Computed values

According to r2SCAN-D4//ωB97X-D3(BJ), the initial complex of Mo(CH₃)₃F₃ with Al(CH₃)₃ on the gas-phase ligand-exchange pathway to Mo(CH₃)₄F₂ + Al(CH₃)₂F (singlet state) (remark: not checked against measurements) has an enthalpy change from the free reactants at 298 K of -65.3 kJ/mol.
At the DD-RSH-CAM level, Zn replacing Zr in ordered Hf₀.₅Zr₀.₅O₂ [P2₁, No. 4] (chemically ordered alloy) shows a r_min(Zn–O), charge state q = 0 of 1.95 Å, a Δr(Zn) from the lattice site, q = 0 of 0.33 Å, a r_min(Zn–O), charge state q = -2 of 2.01 Å and a Δr(Zn) from the lattice site, q = -2 of 0.20 Å.
According to ωB97M-V//r2SCAN+rVV10, the reaction H2 → H* + H* (dissociative adsorption) on rutile-phase TiO₂(110) without adsorbates (A = 1.15 nm² per surface cell) (remark: r2SCAN+rVV10 missed its lab check on barriers; sensitive to the slab's thickness) has an activation energy from the adsorbed state of 0.97 eV, a relative energy of the transition state (zero = separated reactants) of 0.77 eV and an overall kinetic barrier (largest cumulative energy climb between any state and a later one) of 0.97 eV.
According to HSE, a missing O atom adjacent to Ga replacing Al in theta-alumina (charge +1, spin 1/2, on the Al site with 4 O at a mean 1.77 Å and the O site with 3 Al at a mean 1.83 Å, about Cs symmetry, nucleus: O with 4 Al at 1.85 to 2.00 Å, 4.05 Å from the atom with the most spin) (remark: this charge is never the stable one) has an isotropic hyperfine parameter a for ¹⁷O of -12.9 MHz, an anisotropic ¹⁷O hyperfine coupling constant b (A∥ = a + 2b) of -2.34 MHz, a net spin within the atom's Voronoi cell of 0.018 electrons, a PAW-sphere s spin population of the atom of 0.002 electrons and a p contribution to the site's PAW-sphere spin magnetisation of 0.010 electrons.
At the r2SCAN+rVV10 level, the etch step (*C)3CH + HF(g) → (*C)3CF + H2(g) (HF replacing H) on H-terminated diamond(111) with a single H on every uppermost C atom (simulation cell of 0.88 nm²) (remark: its k-points omit Γ, so the gap may be too wide) shows a theoretical electronic gap of the starting thin slab model, counting surface states of 3.38 eV, a theoretical Eg of the thin slab at the TS, surface states included of 1.36 eV and a theoretical band gap Eg of the thin slab after reaction (surface states included, any gas-phase product removed) of 3.44 eV.
According to r2SCAN molecular dynamics, one impact of a neutral 25 eV Ar atom on Cl/Si(100)-(2×1) at 1 ML, one Cl on every dimer atom, with 6.8 per nm² of the Cl exchanged for F (normal incidence, b = 1.31 Å and 0.63 Å to Si atoms at 2.5 Å and 3.8 Å below the top respectively, Ts = 0 K) (remark: one trajectory, not a mean) has a final KE of the retained atoms (t = 565 fs) of 4.23 eV, a potential energy change at the end of the simulation (565 fs) of 11.60 eV and a time-integrated power lost through damping to the surrounding solid at the end of the 565 fs trajectory of 9.23 eV.
According to LAK on r2SCAN geometries, an O atom (bonded to 1 In and 2 Ga; to 2 In and 2 Ga without the defect; 2.55 Å from the defect) at interstitial H (charge -1; as a hydroxyl; nearest metals In at 2.5 Å, Ga at 2.6 Å, Ga at 2.6 Å, In at 3.0 Å and Ga at 3.2 Å) in amorphous In-Ga-O with In:Ga = 1:5 (remark: such values missed their lab check; a learned potential made the glass; metals trap two of the electrons, and in HSE06 such forms are almost never as stable as charge +1) has a C_Q(¹⁷O) of 3.89 MHz.
According to HSE, a near-interface H-decorated P_Si defect in the polar-face SiO₂/4H-SiC stack (in the 4H-SiC, 5.8 Å away from interface 1 with SiO₂, Si face (0001)) (remark: one site in one model; a metastable level; the passivant doesn't stay bonded at the defect; this method missed its lab check) has a (+2/+1) charge transition level above the VBM of 4H-SiC of 2.06 eV and a (+1/0) charge transition level above the VBM of 4H-SiC of 0.69 eV.
At the r2SCAN-D4//ωB97X-D3(BJ) level, gaseous CoH(iPr-amd) (name: (N,N'-diisopropylacetamidinato)hydridocobalt) (remark: not checked against measurements) shows an EA_adiab of 0.82 eV and a vertical electron detachment energy of the anion of 1.21 eV.
According to r²SCAN, the I interstitial in dititanium nitride (Ti₂N) [P4₂/mnm, No. 136] (p(HI) = p(H₂) = 1 bar, assuming no compound formation) (remark: not checked against measurements; the lowest interstitial has a host atom off its site, which may take a high barrier to reach; in the undisturbed crystal it would dissolve less, bind to vacancies more strongly and perhaps move faster; the small cell strains the interstitial, raising its energy) has a common logarithm of the equilibrium I-to-host atom ratio in solid solution at 100 °C of -99.4, a common logarithm of the equilibrium I-to-host atom ratio in solid solution at 400 °C of -57.4 and a common logarithm of the equilibrium I-to-host atom ratio in solid solution at 800 °C of -37.9.
According to r2SCAN on HSE06 geometries, Mn on Zr's site in monoclinic ZrO2 [P21/c] (charge -2, spin 5/2, about C1 symmetry, nucleus: Zr with 7 O at 1.97 to 2.33 Å, 3.85 Å from the atom with the most spin) (remark: hardly checked against measurements for such a metal; the isotropic part lacks core polarization; in a test radical the isotropic part was over 25% off the all-electron value) has a b(⁹¹Zr) (axial hf coupling, A∥ = a + 2b) of -0.20 MHz.
At the r²SCAN level, an O atom (bonded to 3 Ga; 2.82 Å from the defect) at an O vacancy holding one H (charge +1; as H on metal; the missing O was bonded to 2 Ga and 1 Zn; nearest metals Ga at 1.6 Å, Zn at 2.4 Å, Ga at 2.4 Å, Ga at 3.1 Å and Ga at 3.1 Å) in amorphous Ga-Zn-O with Ga:Zn = 2:1 (remark: not checked against measurements; a learned potential made the glass; without the cell's charged background, about 0.2 eV higher per unit of positive charge; with the core hole its sign may differ) shows an initial-state contribution to the O 1s binding energy shift from the average over O atoms in the defect-free film of 0.62 eV and an initial-state O 1s core-level shift (CLS) from the same atom's binding energy in the pristine structure of 0.14 eV.
According to r2SCAN+rVV10, the etch step (*N)2(*NH)Si(NH2) + HF(g) + NH3(g) → (*N)2(*NH)SiF + NH3(g) + NH3(g) (HF replacing NH2, with NH3 as the proton's relay) on amorphous Si3N4 with 4.3 NH2 and 4.3 NH per nm² (at the Si that starts bonded to N at 1.71, N at 1.71, N at 1.81 and N at 1.85 Å, whose 1.71 Å bond breaks, 1.16 nm² cell) (remark: this method missed its lab check on barriers; a proton is already shared or passed in the adsorbed state; its edge-sharing tetrahedra may be unusually reactive; one patch of a glass that a learned potential made; one site of one small amorphous model; the surface is metastable, as it has a lower form) has an activation energy from the adsorbed state of 1.11 eV.
According to r2SCAN+rVV10//rev-vdW-DF2, CO* -> C* + O* on Al-terminated Ni₂Al₃(101̄1) (remark: the same calculation in rev-vdW-DF2 missed its lab check) has an activation energy (Ea) relative to the adsorbed reactant state of 0.62 eV and an ETS relative to the gas-phase reactant of -1.01 eV.
According to DD-r2SCAN, Si on B's site next to interstitial H in cubic BAs [F-43m] (in its lowest form at each charge) (remark: not checked against measurements) has a lowest eigenvalue of the elastic dipole tensor in charge state 0 (positive for lattice expansion) of 8.7 eV, an intermediate principal elastic dipole component, charge 0 (sign convention: positive = expansive) of 17.4 eV and a highest principal component of the elastic dipole tensor, P_max (charge state 0, positive for expansion of the host) of 17.4 eV.
According to DD-r2SCAN, the Fe interstitial in monoclinic hafnium oxide [P2₁/c, No. 14] (overall spin moment 3 μB when the defect charge is +3, 4 μB when it is +2) (remark: a lower electronic state was found; such barriers missed their lab check, and real ones can be far lower) has a ΔEb for electron capture, q = +3 (classical, from potential energy curves along the configuration coordinate) of 1.64 eV and an activation barrier for capture of an electron at charge +3, Marcus model of 1.71 eV.
At the r²SCAN level, ruthenium monosilicide (RuSi) [Pm3̄m, No. 221] (under (112)[1̄1̄1] shear, all other stress components relaxed) (remark: past the first instability in r2SCAN) shows a min. Ru-Ru distance at max. stress (neighbors defined at zero strain) of 2.81 Å, a maximum Ru-Ru distance at maximum stress among pairs that are neighbors at zero strain of 3.23 Å, a min. Si-Si distance at max. stress (neighbors defined at zero strain) of 2.81 Å, a maximum Si-Si distance at maximum stress among pairs that are neighbors at zero strain of 3.23 Å, a d_min(Ru–Si) at peak stress (neighbor pairs of the unstrained lattice) of 2.43 Å and a longest Ru-Si distance at maximum stress among pairs that are neighbours in the undeformed lattice of 2.66 Å.
At the optB88-vdW on rev-vdW-DF2 geometries level, an ordered monolayer of the carboxylic acid C7HF5O2 (R-COOH → RCOO* + H*, R = pentafluorophenyl, H* on a surface anion) on clean rutile SnO₂(110) slab (molecular coverage 3.11 nm⁻², 2 per periodic cell) (remark: not checked against measurements; sensitive to the slab's thickness) shows a reaction energy per molecule relative to the uncoated surface and gas-phase molecules (negative = favorable) of -2.95 eV.
According to RPBE on r2SCAN geometries, vacancy-mediated Ir diffusion in tantalum disilicide (TaSi₂) [P6₂22, No. 180] (substituting for Si, as a complex with a vacant Si site) (remark: the same calculation in r2SCAN missed its lab check) has a diffusion activation energy at constant vacancy concentration of 0.64 eV.
At the optB88-vdW//rev-vdW-DF2 level, the decomposition of WO₂Cl₂* to WO₂Cl* + Cl* over silicon-terminated tetragonal WSi₂(112) with preadsorbed oxygen (12.1 atoms/nm²) (in-plane cell area 1.24 nm²) (remark: the same calculation in rev-vdW-DF2 missed its lab check on clean surfaces' barriers; the saddle has no imaginary mode on a rigid slab; the surface itself rearranges; the layer rearranges into a higher form than its reference, and a lower one may exist; may include a further rebuilding of the surface) shows an ETS relative to the gas-phase reactant of -0.13 eV and a change in transition-state energy from the clean surface, with both energies relative to the gas of 2.10 eV.
According to HSE06 on r2SCAN geometries, an O atom (neighbours Zn at 1.89 Å (which has 3 O), Ga at 1.94 Å (5 O), Zn at 2.09 Å (4 O), In at 2.17 Å (6 O); 2.84 Å from the defect) at an O vacancy holding one H (charge +1; as H on metal; the missing O was bonded to 3 In and 1 Zn; nearest metals In at 2.2 Å, In at 2.3 Å, Zn at 2.5 Å, In at 2.6 Å and Ga at 3.3 Å) in amorphous In-Ga-Zn oxide (In:Ga:Zn = 4:1:1) (remark: such values missed their lab check; a learned potential made the glass) has a C_Q(¹⁷O) of 3.98 MHz and an electric field gradient asymmetry parameter of 0.50.
According to B3LYP-D4/C-PCM, the aqueous first transition state of Si-C bond cleavage by anionic NH₂O⁻ in Si(OH)₂F-CH₃, an OSG low-k cluster model (3 further explicit waters, etchant at 1 mol/L, associative path; at this point: Si-O forms) has a Si–C distance to the leaving group of 1.853 Å, a magnitude of the imaginary wavenumber of 58 cm⁻¹, an internuclear distance of the nascent Si–O bond of 2.655 Å and an angle between the forming bond and the leaving-group bond of 80 degrees.
At the r²SCAN level, P replacing Si adjacent to P replacing Si in sinoite (disilicon dinitride oxide) (charge -2, atom: N with 1 P at 1.53 Å and 1 Si at 1.65 Å, 1.5 Å from the defect) shows a net Bader charge on N in the ground state of -2.13 e and a defect-induced change in the Bader charge on nitrogen of 0.18 e.
According to r2SCAN ΔSCF on r2SCAN+rVV10 geometries, a surface Co atom (bonded to 7 Si, and to Mo of the adsorbate; 0.7 Å below the adsorbate-free surface's top heavy atom) beside intact adsorbed MoCl5 on bare CoSi₂(111) slab whose topmost trilayer is Si–Co–Si (coverage 0.91 × 10¹⁴ cm⁻²) (remark: its lab check passed, but had no case like this; its calibration, in a metal, may not carry over; at best metastable, as a reacted form is lower) has an EB(Co 2p3/2) (EF = 0, calibrated to one experimental line) of 778.58 eV.
At the r2SCAN molecular dynamics level, one impact of a neutral 25 eV Ar atom on 1L-WS₂ (incident along the normal, aimed at a point 0.1 Å from the highest W atom, on a line that passes 1.77 Å from S at the top and 1.80 Å from S at the top, slab at 0 K) (remark: one trajectory, not a mean) shows a max. Ar depth relative to the highest host atom (positive below, negative above) of -0.22 Å, a projectile–S distance of closest approach of 2.04 Å, a projectile–W distance of closest approach of 1.85 Å, a highest recoil energy among the slab's sulfur atoms of 4.03 eV and a highest recoil energy among the slab's tungsten atoms of 2.24 eV.
At the GGA-PBEsol level, Mo migration along the hcp Ru (112̄3)[11̄00] symmetric tilt GB (remark: the same calculation in r2SCAN missed its lab check) shows a Q along [11̄00] (formation + migration) of 2.84 eV and a Q along [112̄2̄] (formation + migration) of 3.16 eV.
At the PBEsol ΔSCF on r2SCAN+rVV10 geometries level, a C atom (bonded to 2 F, and to 2 Cu of the surface) of intact adsorbed CF2 on bare Cu(111) (coverage 1.14 per nm²) (remark: its lab check passed, but had no case like this) shows an EB(C 1s) (EF = 0, calibrated to one experimental line) of 286.60 eV.
At the r2SCAN with a full core hole level, the O atom (of those within 4 Å) whose 1s level changes most at an O vacancy (charge +2) in a-In–Ga–Zn–O with cation ratio In:Ga:Zn = 3:1:2 (remark: such values missed their lab check; a learned potential made the glass; some sites aren't minima in HSE06; some sites include a lasting rearrangement of the glass) shows a normalized first moment of the O K-edge absorption spectrum over 528–548 eV (1 eV broadening, calibrated to the measured ZnO peak, 6-site average for O bound to 2 In, 1 Ga and 1 Zn) of 538.49 eV, a centroid of the O K-edge X-ray absorption spectrum from 528 to 548 eV, broadened by 1 eV, aligned to the experimental peak of ZnO and averaged over the 5 O sites coordinated by 2 In and 2 Zn of 538.30 eV, an O K-edge XAS centroid (528–548 eV, 1 eV broadening, calibrated to the measured ZnO peak, averaged over the 3 O sites bonded to 3 In) of 538.16 eV, a normalized first moment of the O K-edge absorption spectrum over 528–548 eV (1 eV broadening, calibrated to the measured ZnO peak, 3-site average for O bound to 1 In, 1 Ga and 1 Zn) of 538.37 eV, a mean shift of the O K-edge absorption onset relative to the same atom in the defect-free structure (29 sites) of -0.07 eV and an O K-edge absorption onset shift relative to the same atom without the defect, minimum over 29 sites of -1.44 eV.
At the HSE06 ΔSCF on r2SCAN+rVV10 geometries level, a C atom (bonded to 2 C and Co, and to Ge of the surface) of intact adsorbed dicobalt hexacarbonyl tert-butylacetylene on clean Ge(100)-p(2×2) surface with asymmetric dimers (coverage 0.78 × 10¹⁴ cm⁻²) (remark: not checked against measurements; partly dissociated, with a bond stretched by over 18%) shows a core-level C 1s binding-energy shift (relative to C bonded to 2 C and 2 Co in gaseous CCTBA) of -1.58 eV.
At the PBEsol on HSE06 geometries level, the Na interstitial adjacent to Sn replacing Si in α-quartz silica (charge 0, spin 1/2, about C1 symmetry, nucleus: O with 1 Si at 1.59 Å, 1 Sn at 2.03 Å and 1 Na at 2.34 Å, 2.03 Å from the atom with the most spin) shows an isotropic hyperfine parameter a for ¹⁷O of -15.5 MHz, an anisotropic ¹⁷O hyperfine coupling constant b (A∥ = a + 2b) of -3.95 MHz, a ¹⁷O nuclear quadrupole coupling e²Qq/h of -4.39 MHz and a net spin within the atom's Voronoi cell of 0.025 electrons.
At the r2SCAN+rVV10 level, the reaction Ge-Ge + H2S → Ge-SH + H-Ge of one molecule with one Ge-Ge bond in amorphous GeSe (at one 2.6 Å bond picked as typical, with the attacked Ge bonded to 3 Se and 1 Ge, and the leaving Ge to 2 Se and 1 Ge at angles of 94° and 103° to the bond, in the product) (remark: a learned potential made the glass; the attacked bond doesn't fully break) shows a separation between the attacked Ge and the departing Ge of 2.58 Å, a Ge–S_mol distance at the attacked Ge of 2.31 Å, a S(molecule)–H(transferred) distance of 2.87 Å and a d(Ge_leaving–H_transferred) of 1.56 Å.
At the rev-vdW-DF2 level, solid Ni(C9H21Si2)2 (C9H21Si2 has SMILES C[Si](C)(C)C=C[CH-][Si](C)(C)C) (molecular crystal, space group P-1) shows a mass per unit volume of 1.132 g/cm³ and a lowest zone-centre optical phonon wavenumber of 20 cm⁻¹.